Computed values

C11H13N5O5 [#1]
functional: r2SCAN+rVV10
average partial charge on carbon by Bader partitioning: 0.84 e
average partial charge on hydrogen by Bader partitioning: 0.25 e
average partial charge on oxygen by Bader partitioning: -1.19 e
average partial charge on nitrogen by Bader partitioning: -1.32 e

GaK3Sb2 [#72]
functional: r2SCAN+rVV10
average partial charge on potassium by Bader partitioning: 0.75 e
average partial charge on gallium by Bader partitioning: 0.26 e
average partial charge on antimony by Bader partitioning: -1.25 e

ErAgSi [P-62m]
functional: r2SCAN
average partial charge on erbium by Bader partitioning: 1.59 e
average partial charge on silver by Bader partitioning: -0.51 e
average partial charge on silicon by Bader partitioning: -1.08 e

AgAu2Cu2Ga2 [#12]
functional: r2SCAN
average partial charge on copper by Bader partitioning: 0.05 e
average partial charge on silver by Bader partitioning: 0.06 e
average partial charge on gold by Bader partitioning: -0.52 e
average partial charge on gallium by Bader partitioning: 0.45 e

HfIrNiZn [#119]
functional: r2SCAN
average partial charge on hafnium by Bader partitioning: 1.71 e
average partial charge on nickel by Bader partitioning: -0.38 e
average partial charge on iridium by Bader partitioning: -1.53 e
average partial charge on zinc by Bader partitioning: 0.21 e

RhV4W [#12]
functional: r2SCAN
average partial charge on vanadium by Bader partitioning: 0.55 e
average partial charge on tungsten by Bader partitioning: -0.80 e
average partial charge on rhodium by Bader partitioning: -1.39 e

AuNb2Zn [#11]
functional: r2SCAN
average partial charge on niobium by Bader partitioning: 0.68 e
average partial charge on gold by Bader partitioning: -1.15 e
average partial charge on zinc by Bader partitioning: -0.21 e

C24H28B2N4Ni [#2]
functional: r2SCAN+rVV10
average partial charge on nitrogen by Bader partitioning: -1.31 e
average partial charge on hydrogen by Bader partitioning: 0.03 e
average partial charge on nickel by Bader partitioning: 0.97 e
average partial charge on boron by Bader partitioning: 1.99 e
average partial charge on carbon by Bader partitioning: -0.02 e

C12H16K2MgN12O16 [#12]
functional: r2SCAN+rVV10
average partial charge on potassium by Bader partitioning: 0.91 e
average partial charge on magnesium by Bader partitioning: 1.77 e
average partial charge on carbon by Bader partitioning: 1.96 e
average partial charge on oxygen by Bader partitioning: -1.27 e
average partial charge on nitrogen by Bader partitioning: -1.35 e
average partial charge on hydrogen by Bader partitioning: 0.58 e

AuNTaV2 [#123]
functional: r2SCAN
average partial charge on tantalum by Bader partitioning: 1.50 e
average partial charge on vanadium by Bader partitioning: 1.14 e
average partial charge on gold by Bader partitioning: -1.85 e
average partial charge on nitrogen by Bader partitioning: -1.92 e

CaSiSr [#62]
functional: r2SCAN
average partial charge on strontium by Bader partitioning: 1.30 e
average partial charge on calcium by Bader partitioning: 1.29 e
average partial charge on silicon by Bader partitioning: -2.59 e

Fe2Mg2Na2O24S3Se3 [#146]
functional: r2SCAN+U
average partial charge on sodium by Bader partitioning: 0.92 e
average partial charge on magnesium by Bader partitioning: 1.80 e
average partial charge on iron by Bader partitioning: 2.08 e
average partial charge on selenium by Bader partitioning: 3.06 e
average partial charge on sulfur by Bader partitioning: 4.14 e
average partial charge on oxygen by Bader partitioning: -1.30 e

C8H6ClN3O [P-1]
functional: r2SCAN+rVV10
average partial charge on carbon by Bader partitioning: 0.43 e
average partial charge on hydrogen by Bader partitioning: 0.18 e
average partial charge on oxygen by Bader partitioning: -1.27 e
average partial charge on nitrogen by Bader partitioning: -1.01 e
average partial charge on chlorine by Bader partitioning: -0.28 e

C3Y3Zn [#51]
functional: r2SCAN+rVV10
average partial charge on yttrium by Bader partitioning: 1.75 e
average partial charge on zinc by Bader partitioning: -0.90 e
average partial charge on carbon by Bader partitioning: -1.45 e

Rh2Sn3Ti3 [#189]
functional: r2SCAN
average partial charge on titanium by Bader partitioning: 1.32 e
average partial charge on rhodium by Bader partitioning: -1.35 e
average partial charge on tin by Bader partitioning: -0.42 e

CuLiPa2S5 [#36]
functional: r2SCAN
average partial charge on lithium by Bader partitioning: 0.90 e
average partial charge on copper by Bader partitioning: 0.47 e
average partial charge on protactinium by Bader partitioning: 2.16 e
average partial charge on sulfur by Bader partitioning: -1.14 e

Y11Mg9Ag4 [Cmmm]
functional: r2SCAN
average partial charge on yttrium by Bader partitioning: 1.20 e
average partial charge on magnesium by Bader partitioning: -0.33 e
average partial charge on silver by Bader partitioning: -2.58 e

Ba2GaSn3 [Pmm2]
functional: r2SCAN
average partial charge on barium by Bader partitioning: 1.24 e
average partial charge on gallium by Bader partitioning: -0.44 e
average partial charge on tin by Bader partitioning: -0.68 e

Fr2PtBi2 [Cmcm]
functional: r2SCAN+rVV10
average partial charge on francium by Bader partitioning: 0.70 e
average partial charge on platinum by Bader partitioning: -0.85 e
average partial charge on bismuth by Bader partitioning: -0.27 e

Ba8InAl2 [Immm]
functional: r2SCAN
average partial charge on barium by Bader partitioning: 0.82 e
average partial charge on indium by Bader partitioning: -2.20 e
average partial charge on aluminum by Bader partitioning: -2.17 e

BaIrZn2 [#63]
functional: r2SCAN
average partial charge on barium by Bader partitioning: 1.20 e
average partial charge on iridium by Bader partitioning: -1.36 e
average partial charge on zinc by Bader partitioning: 0.08 e

HO3PTl [#14]
functional: r2SCAN
average partial charge on thallium by Bader partitioning: 0.83 e
average partial charge on hydrogen by Bader partitioning: 0.67 e
average partial charge on phosphorus by Bader partitioning: 3.02 e
average partial charge on oxygen by Bader partitioning: -1.51 e

Br5Cl2Hg2Rb3 [#139]
functional: r2SCAN+rVV10
average partial charge on rubidium by Bader partitioning: 0.88 e
average partial charge on mercury by Bader partitioning: 0.80 e
average partial charge on bromine by Bader partitioning: -0.57 e
average partial charge on chlorine by Bader partitioning: -0.69 e

VW4Mo [P-3m1]
functional: r2SCAN
average partial charge on vanadium by Bader partitioning: 0.87 e
average partial charge on tungsten by Bader partitioning: -0.22 e
average partial charge on molybdenum by Bader partitioning: 0.02 e

CrVI4 [P-1]
functional: r2SCAN+U+rVV10
average partial charge on chromium by Bader partitioning: 1.11 e
average partial charge on vanadium by Bader partitioning: 1.22 e
average partial charge on iodine by Bader partitioning: -0.58 e

Ru9Sb8Zn7 [#225]
functional: r2SCAN
average partial charge on ruthenium by Bader partitioning: -0.50 e
average partial charge on zinc by Bader partitioning: 0.38 e
average partial charge on antimony by Bader partitioning: 0.23 e

Ba5Ga2Mg [#140]
functional: r2SCAN
average partial charge on barium by Bader partitioning: 0.93 e
average partial charge on magnesium by Bader partitioning: -1.71 e
average partial charge on gallium by Bader partitioning: -1.48 e

Rb2PtI4Br2 [I4/mmm]
functional: r2SCAN+rVV10
average partial charge on rubidium by Bader partitioning: 0.85 e
average partial charge on platinum by Bader partitioning: 0.32 e
average partial charge on iodine by Bader partitioning: -0.29 e
average partial charge on bromine by Bader partitioning: -0.43 e

apatite-type As3FO12Sr5
functional: r2SCAN
average partial charge on strontium by Bader partitioning: 1.68 e
average partial charge on arsenic by Bader partitioning: 2.78 e
average partial charge on oxygen by Bader partitioning: -1.32 e
average partial charge on fluorine by Bader partitioning: -0.87 e

RbGeSbBr6 [P312]
functional: r2SCAN+rVV10
average partial charge on rubidium by Bader partitioning: 0.86 e
average partial charge on germanium by Bader partitioning: 1.03 e
average partial charge on antimony by Bader partitioning: 1.45 e
average partial charge on bromine by Bader partitioning: -0.56 e

La6RhIr2Pt [R3]
functional: r2SCAN
average partial charge on lanthanum by Bader partitioning: 1.25 e
average partial charge on rhodium by Bader partitioning: -1.75 e
average partial charge on iridium by Bader partitioning: -1.98 e
average partial charge on platinum by Bader partitioning: -1.78 e

Cs2Tl2Te2Se [C2/m]
functional: r2SCAN+rVV10
average partial charge on cesium by Bader partitioning: 0.79 e
average partial charge on thallium by Bader partitioning: 0.42 e
average partial charge on tellurium by Bader partitioning: -0.78 e
average partial charge on selenium by Bader partitioning: -0.86 e